Calculated properties

We ran r2SCAN+U+rVV10 on Ag₃CrCl₈ (C222) and found that its μ_Cr is 2.72 μ_B. We ran r2SCAN+U+rVV10 on TlIn₂TiBr₆ (P1̄) and found that its electron m* at 9° relative to the a axis is 1.9 m_e, its electron mass 19° off the [11̄1̄] direction is 5.2 m_e and its effective electron mass at 19° to the b* axis is 8.7 m_e. We ran DFT-r2SCAN on TaO(PO₄) (tantalum oxide phosphate) (Cc) and found that its C11 is 318 GPa, its C12 is 68.3 GPa, its C13 is 124 GPa, its C22 is 61.0 GPa, its C23 is 17.8 GPa and its C33 is 220 GPa. When Nb₆GeSb (Pm3̄) is calculated with DFT-r2SCAN (remark: metallic, and in good metals electrons carry most of the heat), the K/G is 2.65, the longitudinal wave velocity is 5.57 km s⁻¹, the shear sound velocity is 2.79 km s⁻¹, the mean sound speed is 3.13 km s⁻¹, the characteristic Debye temperature Θ is 357 K and the theoretical minimum κL is 0.91 W m⁻¹ K⁻¹. We ran DFT-r2SCAN on Ce₂CrN₃ (Immm) and found that its maximum sphere-projected spin moment is 2.08 μ_B. When FePtGaO₆ (P3̄1c) is calculated with r2SCAN+U, the magnetic moment per atom is 0.0 μB/atom. When LiGdYbS₃ (C2/m) is calculated with DFT-r2SCAN, the absolute value of the nuclear quadrupole coupling constant of gadolinium is 41.1 MHz and the highest NQR transition frequency for Gd is 22.2 MHz. We ran GW (G0W0 from r2SCAN) on orthorhombic potassium borofluoride and found that its calculated bandgap is 13.8 eV. We ran DFT-r2SCAN on Rb2KRuF6 (C2/m) and found that its atomic volume is 18 Å³/atom. When Ca₂Cu₄SnSb₃ (P4̄m2) is calculated with DFT-r2SCAN, the imaginary part of the interband dielectric function at 0.5 eV is 51, the imaginary part of the interband dielectric function at 0.75 eV is 23, the imaginary part of the interband dielectric function at 1 eV is 15, the imaginary part of the interband dielectric function at 1.25 eV is 9.3, the imaginary part of the interband dielectric function at 1.5 eV is 8.3 and the imaginary part of the interband dielectric function at 2 eV is 11. When eta-Zr₃V₃N is calculated with DFT-r2SCAN, the atomic volume is 16 Å³/atom. When HfMnRuPt (F-43m) is calculated with DFT-r2SCAN, the N(EF) is 0.23 per eV per atom.